Simulation summary

We ran MS1 on a substitutional Zr impurity at the Hf site (Zr_Hf) (site 1 of 2) in ordered Hf0.375Ti0.625N (No. 166) (16.7% Zr) and found that its mean density of states in a window of roughly ±0.4 eV centred on E_F is 0.371 states/eV per atom.

We ran DFT-r2SCAN on a substitutional Co impurity at the Pt site (Co_Pt) (site 1 of 4) in Sc2Pt9Ni intermetallic (No. 123) (1 in 18) and found that its mean density of states in a window of roughly ±0.4 eV centred on E_F is 0.837 states/eV per atom, its spin polarization ratio near the Fermi energy is -20.50 % and its maximum local spin moment is 2.177 Bohr magnetons.

We ran DFT-PBEsol on a substitutional Hg impurity at the In site (Hg_In) in Ta7In intermetallic (No. 65) (16.7% Hg) and found that its mean density of states in a window of roughly ±0.4 eV centred on E_F is 0.833 states/eV per atom.

When TaAu5 intermetallic (No. 38) is calculated with DFT-PBEsol, the mean density of states in a window of roughly ±0.4 eV centred on E_F is 0.495 states/eV per atom.

When ordered Ta0.5Nb2.5In (No. 139) is calculated with DFT-PBEsol, the mean density of states in a window of roughly ±0.4 eV centred on E_F is 0.649 states/eV per atom, the Hill shear modulus is 65.88 GPa, the polycrystalline Young's modulus (Hill) is 173.5 GPa, the highest phonon frequency at q = 0 for the cell used in the calculation is 236.5 cm-1, the energy of mixing ΔE_mix (reference states: Ta3In and Nb3In, both in space group P4/mmm) is -6.496 meV per atom and the Poisson's ratio ν_H in the Hill approximation is 0.317.

We ran DFT-PBEsol on a substitutional B impurity at the C site (B_C) in Si4CGe3 (No. 156) (1 in 4) and found that its mean density of states in a window of roughly ±0.4 eV centred on E_F is 0.117 states/eV per atom.

We ran PBEsol+SOC on a substitutional Ag impurity at the Cu site (Ag_Cu) (site 4 of 5) in RuCo4Cu9 intermetallic (No. 187) (11.1% Ag) and found that its mean density of states in a window of roughly ±0.4 eV centred on E_F is 0.865 states/eV per atom, its total magnetic moment per cell is 6.219 Bohr magnetons, its maximum local spin moment is 1.607 Bohr magnetons and its max. abs. orbital moment on a single atom is 0.073 Bohr magnetons.

We ran r2SCAN+D3(BJ) on a substitutional Se impurity at the S site (Se_S) in Nb3S (niobium sulfide) (No. 5) (1 in 8) and found that its mean density of states in a window of roughly ±0.4 eV centred on E_F is 0.584 states/eV per atom.